formula & symmetry & system & method & remark & result \\
\hline
freestanding anatase (I41/amd) TiO$_{2}$ (101) slab with 6 cation layers & - & 2×1 cell, bare, 1 Zn and 1 V_O per 39 Å² cell with Zn substituted for Ti, dopants in the outermost cation layer & r2SCAN on r2SCAN+rVV10 geometries & the same calculation in r2SCAN+rVV10 missed its lab check & segregation energy from the film's middle (negative if favorable) -1.044 eV per Zn \\
clean Ir(111) surface & - & N atom (bonded to H and 2 C, and to Ir of the surface) of intact adsorbed HNEt2, coverage 0.98 × 10¹⁴ cm⁻² & r2SCAN+rVV10 & - & bond length N-H 1.02 Å; bond length N-C 1.49 Å; bond length N-Ir (to the surface) 2.19 Å; height above the adsorbate-free surface's top heavy atom 2.3 Å \\
CH$_{3}$ adsorbed on Rh(211) with a precoverage of 2.8 CH$_{2}$CHCH$_{2}$ nm⁻² & - & cell cross-section 1.07 nm^2 & rev-vdW-DF2 & - & shortest bond from adsorbate C to surface Rh 2.11 Å; shortest bond from adsorbate H to surface Rh 1.95 Å; longest C-H bond length within the adsorbate 1.15 Å \\
reaction Ru(C$_{6}$H$_{6}$)(chd)* → Ru(cyclo[CCHCHCHCHCH])(chd)* + H* on Ru(10-15) precovered with 5.9 CO per nm² & - & 1.69 nm² cell, chd: 1,3-cyclohexadiene & rev-vdW-DF2 & this method missed its lab check on clean surfaces' barriers; an adsorbate's ring lies on the surface, and has nearly left its metal & activation barrier from the adsorbed reactant 0.55 eV \\
Al & #225 & W on Al's site at the 1/2⟨110⟩ 60° dislocation, 1/2⟨110⟩(111) slip system, dislocation line along ⟨110⟩, one defect every 8.5 Å along the dislocation & DFT-PBEsol & - & distance from W to its nearest atom (in the bulk) 2.77 Å; Löwdin charge of W (in the bulk) 0.05 e \\
homogeneous gas-phase protolytic reaction between HfHCl$_{3}$ and H$_{2}$ producing HfH$_{2}$Cl$_{2}$ and HCl & - & - & collision-limit rate theory on ωB97M-V//ωB97X-D3(BJ) & this method missed its lab check on rates; no saddle was found, and the real rate may be far lower & log10 of an upper bound on the reaction probability per collision (100 °C, high-pressure limit) -26.4; log10 of an upper bound on the reaction probability per collision (200 °C, high-pressure limit) -20.6; log10 of an upper bound on the reaction probability per collision (300 °C, high-pressure limit) -16.9; log10 of an upper bound on the reaction probability per collision (400 °C, high-pressure limit) -14.2 \\
H-saturated diamond(100)-(2×1) dimer rows, one H per dimer atom & - & etch step F2(g) → 2 F (near the surface, with no covalent bond to it), with none of the surface's bonds parted, where those two aren't free atoms, but lie 2.0 Å apart as the molecule's anion (the first reaction of F2 near the C-C back bond of (*C)2(*CH)CH), 1.01 nm^2 surface supercell & HSE06-D3(BJ)//r2SCAN+rVV10 & not checked against measurements; its electronic state is in doubt; the gas has taken charge in one state, which semilocal DFT tends to put too low & reaction energy (from the separated reactants to the product) 0.11 eV \\
p(2×1)-O/Mo(110) with O at 0.5 ML in 3-fold hollow sites & - & one impact of a neutral 50 eV Ar atom, θ = 0°, impact point 0.1 Å from the topmost atom, O, trajectory 0.10 Å from O sitting 1.1 Å above the top and 1.65 Å from top-level Mo, T = 0 K & r2SCAN molecular dynamics & one trajectory, not a mean & greatest depth of the Ar (below the host's highest atom, negative above it) -1.13 Å; closest approach of the projectile to any Mo atom 2.14 Å; closest approach of the projectile to any O atom 1.21 Å; greatest recoil energy of any of the slab's Mo atoms 16.69 eV; greatest recoil energy of any of the slab's O atoms 32.95 eV \\